Calculated properties

Q: What does vdW-DF-cx give for LaH2I (R-3m)?
A: The elastic stiffness c13 is 8.49 GPa, the elastic stiffness c33 is 39.28 GPa, the elastic stiffness c44 is 11.06 GPa and the VRH Poisson's ratio is 0.226.

Task: estimate the B3LYP result for LaGe₂TaO₈ (No. 82).
Answer: calculated minimum direct energy gap 5.406 eV